Simulation summary

a-Ru48Mo12N40, generated by melt quenching; DFT-PBEsol (remark: some light atoms bonded to each other; not fully relaxed; a learned potential made the glass); typical distance from each Mo atom to its closest Mo neighbor: 3.10 Å; typical d(Mo–nearest N): 1.97 Å; typical d(Mo–nearest Ru): 2.67 Å; typical distance from each N atom to its closest N neighbor: 2.69 Å; typical d(N–nearest Ru): 1.95 Å; typical distance from each Ru atom to its closest Ru neighbor: 2.58 Å